Compound, Method, Remark, Thermochemical threshold energy at 0 K [eV]
gas-phase dissociative ionization e⁻ + Hf(MeCp)(NMe2) → Hf(NMe2)⁺ + MeCp + 2 e⁻, r²SCAN-D4//ωB97X-D3(BJ), not checked against measurements; a ground state's spin is unsure, 9.97